Simulation summary

Q: What does PBE0 give for TiHfPbSrO6 (Pmmm) (remark: doubtful: it includes the strain energy of another functional's geometry)?
A: The excess enthalpy over a mechanical mixture of P4/mmm Sr2HfTiO6 and P4/mmm Pb2HfTiO6 is -0.472 meV/atom.